First-principles data

Crystal; Space group; System; Theory; Remark; Result
Mg14Ge5O24; Pbam, orthorhombic; neutral missing Mg atom (site 6 of 6), 86-atom simulation cell; N12-SX; -; "computed widest gap near the Fermi level 4.030 eV; computed gap between filled and empty levels 0.893 eV; net spin moment of the cell 2 μB; largest spin moment on one atom 0.639 μB"
FePTe; P2_1/c, monoclinic; neutral antisite Te on the Fe sublattice, 36-atom simulation cell; r2SCAN+rVV10; -; "computed widest gap near the Fermi level 0.462 eV; computed gap between filled and empty levels 0.029 eV"
zinc-blende SiGe; F-43m, cubic; Re substitutional on Si, substitution level 1/27; AM05; doubtful; substitution energy 3.40 eV
SrCu2SiS4; I-42m, tetragonal; Ge substitutional on Si, substitution level 1/4; DFT (LDA); doubtful: it includes the strain energy of another functional's geometry; substitution energy 1.12 eV
CsCl-type CoAl; -; Rh substitutional on Co, substitution level 1/16; DFT (LDA); doubtful: it includes the strain energy of another functional's geometry; substitution energy -0.61 eV
MgHg4Te5; Cm, monoclinic; neutral Mg self-interstitial, pure-element reservoirs, 30-atom supercell; DFT-r2SCAN; doubtful; formation energy 0.44 eV
In4GaAs2Sb3; Imm2, orthorhombic; (100) surface plane, film 8.9 angstroms in thickness; DFT-r2SCAN; -; computed band gap 0.90 eV
Ge3Si7C2; P3m1, trigonal; neutral O in an interstitial position, 36-atom simulation cell; GFN1-xTB (tight binding); doubtful: the cells may differ in a second way, such as a distortion that only some of them made, so their differences needn't come from the stated change; density of states within about 0.4 eV of the Fermi level 0.154 states/eV per atom